DFT results

- monoclinic hafnium oxide, Al–Cu complex (Al_{Hf}–Cu_{i}), charge +1, spin 1/2, about C1 symmetry, nucleus: Cu with 5 O at 1.90 to 2.30 Å, 1 Al at 2.49 Å and 1 Hf at 2.69 Å, part of the defect and with the most spin: r2SCAN on HSE06 geometries (remark: transition-metal guests' couplings missed their lab check; much of the isotropic part may be the PAW potential's error; the orbital term is left out, and may be large) isotropic ⁶³Cu HFCC -310 MHz